Within HSE06, the point defect V_O in rhombohedral LAO (R3̄c, #167) is found to have a charge-state transition level (+1/+2) referenced to the VBM of 3.53 eV, a charge-state transition level (+1/+2) under the CBM of 1.94 eV, a charge-state transition level (0/+1) referenced to the VBM of 3.92 eV and a charge-state transition level (0/+1) under the CBM of 1.54 eV.
Within HSE06, the point defect V_Ba in podlesnoite (BaCa₂(CO₃)₂F₂) (remark: further charges may be stable) is found to have a charge-state transition level (−1/0) referenced to the VBM of 0.34 eV and a charge-state transition level (−1/0) under the CBM of 6.44 eV.
The point defect Nd_Li in monoclinic LiTlNd₂Mo₄O₁₆ (C2/c, #15) was studied in r2SCAN with HSE06 band edges (remark: further charges may be stable; 4f levels left out), where its charge-state transition level (0/+1) referenced to the VBM equals 3.06 eV and its charge-state transition level (0/+1) under the CBM equals 0.75 eV.
Within HSE06, the point defect V_Ba in orthorhombic BaZnSnS₄ (Fdd2, #43) (site 8a at 0 0 0.5) is found to have a charge-state transition level (+2/+4) referenced to the VBM of 0.44 eV and a charge-state transition level (+2/+4) under the CBM of 2.97 eV.
The point defect W_Nb in orthorhombic Nb₂O₂(SO₄)₃ (Pna2₁, #33) (site 4a at 0.06 0.12 0) was studied in r2SCAN with HSE06 band edges, where its charge-state transition level (0/+1) referenced to the VBM equals 3.06 eV and its charge-state transition level (0/+1) under the CBM equals 1.69 eV.
Within HSE06, the point defect Cr_Al in amorphous Al–O (40 at.% Al and 60 at.% O) (mean over sites) (remark: this method failed its lab check; a learned potential made the glass) is found to have a charge-state transition level (+1/+2) referenced to the VBM of 0.32 eV, a charge-state transition level (+1/+2) under the CBM of 5.15 eV, a charge-state transition level (0/+1) referenced to the VBM of 1.35 eV, a charge-state transition level (0/+1) under the CBM of 4.11 eV, a charge-state transition level (−1/0) referenced to the VBM of 4.09 eV and a charge-state transition level (−1/0) under the CBM of 1.37 eV.
The point defect Cu_In in orthorhombic CuHg₂InS₄ (Pmn2₁, #31) was studied in HSE06 (remark: further charges may be stable), where its charge-state transition level (−2/−1) referenced to the VBM equals 0.67 eV and its charge-state transition level (−2/−1) under the CBM equals 0.05 eV.
Within DD-RSH-CAM, the point defect K_Ba in cubic barium stannate (remark: further charges may be stable) is found to have a charge-state transition level (0/+1) referenced to the VBM of 1.21 eV and a charge-state transition level (0/+1) under the CBM of 2.49 eV.
Within DD-RSH-CAM, the point defect V_Sb in half-Heusler ScPtSb (remark: further charges may be stable) is found to have a charge-state transition level (−1/0) referenced to the VBM of 0.29 eV, a charge-state transition level (−1/0) under the CBM of 0.46 eV, a charge-state transition level (−2/−1) referenced to the VBM of 0.50 eV and a charge-state transition level (−2/−1) under the CBM of 0.25 eV.
Within r2SCAN with HSE06 band edges, the point defect Mn_Rh in rhodium(III) oxide(II) (remark: further charges may be stable) is found to have a charge-state transition level (0/+1) referenced to the VBM of 1.21 eV and a charge-state transition level (0/+1) under the CBM of 1.33 eV.
The point defect C_Sb in half-Heusler NbRuSb was studied in HSE06, where its charge-state transition level (0/+1) referenced to the VBM equals 0.31 eV, its charge-state transition level (0/+1) under the CBM equals 0.71 eV, its charge-state transition level (−1/0) referenced to the VBM equals 0.41 eV and its charge-state transition level (−1/0) under the CBM equals 0.61 eV.
Within r2SCAN with HSE06 band edges, the point defect Baᵢ in triclinic BaV₈O₂₁ (P1̄, #2) (remark: further charges may be stable) is found to have a charge-state transition level (0/+1) referenced to the VBM of 2.37 eV.
The point defect Nb_Sn in monoclinic tin niobate (SnNb₂O₆) (C2/c, #15) was studied in r2SCAN with HSE06 band edges (remark: further charges may be stable), where its charge-state transition level (+2/+3) referenced to the VBM equals 1.35 eV, its charge-state transition level (+2/+3) under the CBM equals 1.16 eV, its charge-state transition level (+1/+2) referenced to the VBM equals 1.77 eV and its charge-state transition level (+1/+2) under the CBM equals 0.74 eV.
The point defect Cu_Zn in monoclinic Cu₂ZnIn₂S₅ (Cm, #8) was studied in DD-RSH-CAM, where its charge-state transition level (0/+1) referenced to the VBM equals 0.38 eV, its charge-state transition level (0/+1) under the CBM equals 1.29 eV, its charge-state transition level (−1/0) referenced to the VBM equals 0.99 eV and its charge-state transition level (−1/0) under the CBM equals 0.68 eV.
Te on Sb's site in Ba4TiSb4 (P42/nmc) was studied in r2SCAN+rVV10 with HSE06 band edges (remark: further charges may be stable), where its charge-state transition level (−1/0) referenced to the VBM equals 1.03 eV and its charge-state transition level (−1/0) under the CBM equals 0.05 eV.
The point defect V_S in stannite-type CuZn₂InS₄ was studied in DD-RSH-CAM, where its charge-state transition level (0/+2) referenced to the VBM equals 0.91 eV and its charge-state transition level (0/+2) under the CBM equals 1.80 eV.
Sb on Cd's site in CdSiSb2 (I-42d) was studied in HSE06, where its charge-state transition level (+1/+2) referenced to the VBM equals 0.06 eV, its charge-state transition level (+1/+2) under the CBM equals 0.88 eV, its charge-state transition level (−1/+1) referenced to the VBM equals 0.69 eV and its charge-state transition level (−1/+1) under the CBM equals 0.24 eV.
The point defect H_O in c-indium(III) oxide was studied in r2SCAN with HSE06 band edges (remark: further charges may be stable), where its charge-state transition level (0/+1) referenced to the VBM equals 2.57 eV.
The point defect O_As in chalcopyrite zinc germanium arsenide was studied in HSE06, where its charge-state transition level (0/+1) referenced to the VBM equals 0.08 eV, its charge-state transition level (0/+1) under the CBM equals 0.96 eV, its charge-state transition level (−1/0) referenced to the VBM equals 0.48 eV and its charge-state transition level (−1/0) under the CBM equals 0.56 eV.
Within HSE06, the point defect V_Mg in double perovskite Sr₂MgUO₆ is found to have a charge-state transition level (+2/+4) referenced to the VBM of 0.03 eV, a charge-state transition level (+2/+4) under the CBM of 4.00 eV, a charge-state transition level (+1/+2) referenced to the VBM of 0.80 eV, a charge-state transition level (+1/+2) under the CBM of 3.24 eV, a charge-state transition level (0/+1) referenced to the VBM of 0.90 eV and a charge-state transition level (0/+1) under the CBM of 3.14 eV.
Within DD-RSH-CAM, the point defect V_Ge in orthorhombic SrMgGe (Pnma, #62) (remark: further charges may be stable) is found to have a charge-state transition level (+1/+2) referenced to the VBM of 0.07 eV and a charge-state transition level (+1/+2) under the CBM of 0.23 eV.
Measurements on InP (F-43m) find a defect level below the conduction band of 0.6 eV (for Ti, deep donor, approximate) and a defect level below the conduction band of 0.63 eV (for Ti, deep donor, Ti3+/Ti4+ transition). Within HSE06, the point defect Ti_In in zinc-blende indium phosphide (F4̄3m, #216) is found to have a charge-state transition level (0/+1) referenced to the VBM of 0.59 eV and a charge-state transition level (0/+1) under the CBM of 0.83 eV.
Within DD-RSH-CAM, the point defect Bᵢ in γ-lithium metaborate (remark: further charges may be stable) is found to have a charge-state transition level (+1/+3) referenced to the VBM of 5.20 eV, a charge-state transition level (+1/+3) under the CBM of 6.49 eV, a charge-state transition level (−1/+1) referenced to the VBM of 7.30 eV, a charge-state transition level (−1/+1) under the CBM of 4.39 eV, a charge-state transition level (−2/−1) referenced to the VBM of 8.89 eV and a charge-state transition level (−2/−1) under the CBM of 2.81 eV.
The point defect V_Sc in orthorhombic scandium niobate (ScNbO₄) (Pnc2, #30) was studied in HSE06, where its charge-state transition level (+2/+3) referenced to the VBM equals 0.43 eV and its charge-state transition level (+2/+3) under the CBM equals 4.49 eV.
Within HSE06, the point defect V_Si in monoclinic K₆Si₂O₇ (P2₁/c, #14) is found to have a charge-state transition level (+1/+2) referenced to the VBM of 0.35 eV.
Within r2SCAN+rVV10 with HSE06 band edges, Ga vacancy in InGaS3 (Cmc21) (remark: further charges may be stable) is found to have a charge-state transition level (−2/−1) referenced to the VBM of 1.73 eV and a charge-state transition level (−2/−1) under the CBM of 1.04 eV.
Within DD-RSH-CAM, Tl on Bi's site in TlBiS2 (R-3m) (remark: further charges may be stable) is found to have a charge-state transition level (−2/0) referenced to the VBM of 0.35 eV and a charge-state transition level (−2/0) under the CBM of 0.32 eV.
K vacancy in KBH4 (P42/nmc) was studied in r2SCAN with HSE06 band edges, where its charge-state transition level (+1/+3) referenced to the VBM equals 1.57 eV and its charge-state transition level (+1/+3) under the CBM equals 5.83 eV.
Within HSE06, the point defect W_Se in 3R-tungsten diselenide (site 3a at 0 0 0.42) is found to have a charge-state transition level (+1/+2) referenced to the VBM of 0.15 eV, a charge-state transition level (+1/+2) under the CBM of 1.39 eV, a charge-state transition level (0/+1) referenced to the VBM of 0.68 eV, a charge-state transition level (0/+1) under the CBM of 0.86 eV, a charge-state transition level (−1/0) referenced to the VBM of 1.04 eV and a charge-state transition level (−1/0) under the CBM of 0.50 eV.
The point defect La_Hg in orthorhombic CuHg₂AlTe₄ (Pmn2₁, #31) was studied in HSE06, where its charge-state transition level (−1/+1) referenced to the VBM equals 0.90 eV and its charge-state transition level (−1/+1) under the CBM equals 0.11 eV.
Within DD-RSH-CAM, the point defect V_S in monoclinic Ag₂HgSnSeS₃ (Cm, #8) (site 4b at 0.36 0.26 0.24) (remark: further charges may be stable) is found to have a charge-state transition level (0/+2) referenced to the VBM of 0.36 eV and a charge-state transition level (0/+2) under the CBM of 0.65 eV.
Within HSE06, the point defect O_P in trigonal AlSiP (P3m1, #156) (site 1b at 1/3 2/3 0.09) (remark: further charges may be stable) is found to have a charge-state transition level (0/+1) referenced to the VBM of 1.19 eV and a charge-state transition level (0/+1) under the CBM of 0.46 eV.